Computed values

When Sn3Te4 (space group C2/m) is calculated with HSE06, the V/N is 32.6 Å^3/atom. When RbTiBr3 (space group P63/mmc) (-2.4% biaxial strain in the (11-20) plane) is calculated with PBEsol, the V/N is 27.8 Å^3/atom. When In$_{2}$AuAg$_{7}$Sb (space group Cm) is calculated with MACE-MPA-0 (machine-learned potential), the formation energy from the elements is -0.04 eV atom⁻¹. We ran r2SCAN on TcLi$_{2}$F$_{6}$ (space group P$\bar{3}$m1) (remark: doubtful: the average over energy may be far from the value at the Fermi level itself, and can even change the other way) and found that its D(E) averaged from about 0.2 eV below to about 0.2 eV above E$_{F}$ is 1.758 states/eV per atom.